Computed values

| compound | space group | case | method | free-carrier plasma energy [eV] |
|---|---|---|---|---|
| PdAlO2 | R-3m | - | r²SCAN, from the optical spectrum | 4.05 |
| trigonal Bi2Li2Mg | P-3m1 | - | r²SCAN+rVV10, from the optical spectrum | 5.37 |
| orthorhombic BeSiTa2 | Amm2 | wavelength: 633, thickness: 10 | PBEsol, from the optical spectrum | 3.93 |
| Sc6Rh4Sn | P-6m2 | - | r²SCAN, from the optical spectrum | 2.44 |
| orthorhombic PRe2 | Pnma | - | r²SCAN, from the optical spectrum | 4.37 |
| CaYSe2 | R-3m | - | r²SCAN, from the optical spectrum | 4.40 |
| tetragonal Cu2InY2 | P4/mbm | wavelength: 633, thickness: 10 | PBE, from the optical spectrum | 3.82 |
| orthorhombic AlSi2Y2 | Immm | wavelength: 300, thickness: 10 | PBE, from the optical spectrum | 4.02 |